| Formula | Case | Method | Remark | Result |
|---|---|---|---|---|
| Si(110) with a single hydrogen atom chemisorbed on each first-layer silicon atom | etch step (*Si)(*SiH)2SiF + HF(g) → (*Si)(*SiH)SiF2 + *SiH2 (HF breaking the Si-Si chain bond), 1.25 nm² cell | transition-state theory on HSE06-D3(BJ)//r2SCAN+rVV10 with a CCSD(T) cluster correction | r2SCAN+rVV10 missed its lab check on barriers | log₁₀ of the barrier-crossing rate (s⁻¹ per free site) from the gas phase at 25 °C and 1 Torr -28.8; log₁₀ of the barrier-crossing rate (s⁻¹ per free site) from the gas phase at 250 °C and 1 Torr -15.1; log₁₀ of the barrier-crossing rate (s⁻¹ per free site) from the gas phase at 600 °C and 1 Torr -7.8; log10(k/s⁻¹) for barrier crossing from the adsorbed state at 25 °C -23.1; log10(k/s⁻¹) for barrier crossing from the adsorbed state at 250 °C -8.1 |
| amorphous SiO₂ with 1.4 free OH per nm² | ligand transfer O* + PCl3 → O-PCl2* + Cl*, which hands Cl to a top Si atom (originally bonded to 4 O), 1.45 nm² cell | transition-state theory on r2SCAN+rVV10 | not checked against measurements; one patch of a glass that a learned potential made; the site is in a strained three-membered ring; the surface is metastable, as it has a lower form | log10 r (r in s⁻¹ per free site) from the gas phase at 1 Torr, 150 °C -11.4; log10 r (r in s⁻¹ per free site) from the gas phase at 1 Torr, 250 °C -9.1; log10 r (r in s⁻¹ per free site) from the gas phase at 1 Torr, 350 °C -7.5; log10(k/s⁻¹) from the adsorbed state at 150 °C -5.3; log10(k/s⁻¹) from the adsorbed state at 250 °C -2.0; log10(k/s⁻¹) from the adsorbed state at 350 °C 0.1 |